Crystal	Space group	Case	Functional	Remark	Result
Ga3NPSb	P3m1, trigonal	-	PET-MAD-S 1.6 (machine-learned potential)	-	compression modulus 76 GPa
A15 IrMo3	-	uniaxial strain ∥ [111]: +2%	HSE06	without LO-TO splitting	highest-frequency Γ mode without LO–TO splitting 215 cm^-1